Computed values

When PuRu2 in Fd-3m is calculated with r2SCAN, the colour parameter L* is 85, the CIE a* is -1, the b* is 4 and the C* (CIELAB color) is 4.
When B2Mg2Rh5Ta in P4/mbm is calculated with r2SCAN, the colour parameter L* is 74, the CIE a* is 1, the b* is -2 and the C* (CIELAB color) is 2.
We ran r2SCAN on Ca3CuNi3 in Cmcm and found that its colour parameter L* is 77, its CIE a* is 0.00, its b* is 1 and its C* (CIELAB color) is 1.
When CaCuYZn in F-43m is calculated with r2SCAN, the colour parameter L* is 66, the CIE a* is 6, the b* is -5 and the C* (CIELAB color) is 8.
When V2WMoC3 in Cm is calculated with r2SCAN, the colour parameter L* is 78, the CIE a* is 0.00, the b* is 1 and the C* (CIELAB color) is 1.
We ran r2SCAN on ZrMn2BC in Cmcm and found that its colour parameter L* is 79, its CIE a* is 0.00, its b* is 3 and its C* (CIELAB color) is 3.
When Al2Cu4Mg3 in C2/m is calculated with r2SCAN, the colour parameter L* is 87, the CIE a* is 0.00, the b* is 2 and the C* (CIELAB color) is 2.
When Ba2Au3Ge in Pmm2 is calculated with r2SCAN, the colour parameter L* is 73, the CIE a* is 10, the b* is 1 and the C* (CIELAB color) is 10.
When GaSe4Y5 in I4/m is calculated with r2SCAN, the colour parameter L* is 64, the CIE a* is 3, the b* is 2 and the C* (CIELAB color) is 4.
We ran r2SCAN on AuCsNa in I4/mmm and found that its colour parameter L* is 50, its CIE a* is 38, its b* is -12 and its C* (CIELAB color) is 39.
We ran r2SCAN on MgNiSn2 in Cmmm and found that its colour parameter L* is 79, its CIE a* is 2, its b* is -4 and its C* (CIELAB color) is 5.
We ran r2SCAN on RhRu5Ta6 in C2/m and found that its colour parameter L* is 80, its CIE a* is 0.00, its b* is -1 and its C* (CIELAB color) is 1.
When CuMgNiZr in F-43m is calculated with r2SCAN, the colour parameter L* is 75, the CIE a* is 1, the b* is 0.00 and the C* (CIELAB color) is 1.
We ran r2SCAN on NdPt2 in Fd-3m and found that its colour parameter L* is 83, its CIE a* is -2, its b* is 3 and its C* (CIELAB color) is 4.
When PtS3Se2Y6 in C2/m is calculated with r2SCAN, the colour parameter L* is 71, the CIE a* is 2, the b* is 32 and the C* (CIELAB color) is 32.
We ran r2SCAN on GaNiPd2 in Fm-3m and found that its colour parameter L* is 75, its CIE a* is -4, its b* is -5 and its C* (CIELAB color) is 6.
When CoPt3 in Cmmm is calculated with r2SCAN, the colour parameter L* is 87, the CIE a* is 0.00, the b* is 3 and the C* (CIELAB color) is 4.
When RhZr in Pnma is calculated with r2SCAN, the colour parameter L* is 76, the CIE a* is 0.00, the b* is 0.00 and the C* (CIELAB color) is 0.00.
We ran r2SCAN on Sc2Rh2Ga in Immm and found that its colour parameter L* is 73, its CIE a* is 4, its b* is -2 and its C* (CIELAB color) is 5.
When FeIrRuTa in Pmmm is calculated with r2SCAN, the colour parameter L* is 79, the CIE a* is -1, the b* is -3 and the C* (CIELAB color) is 3.
When Al2CuS4 in Fd-3m is calculated with r2SCAN, the colour parameter L* is 33, the CIE a* is 0.00, the b* is -16 and the C* (CIELAB color) is 16.
When NbS4W in Pm is calculated with r2SCAN+rVV10, the colour parameter L* is 64, the CIE a* is -3, the b* is -6 and the C* (CIELAB color) is 7.
We ran r2SCAN on Cu4Si4Tm3 in Immm and found that its colour parameter L* is 74, its CIE a* is 3, its b* is 0.00 and its C* (CIELAB color) is 3.
When YAg2In in Fm-3m is calculated with r2SCAN, the colour parameter L* is 81, the CIE a* is -2, the b* is 8 and the C* (CIELAB color) is 9.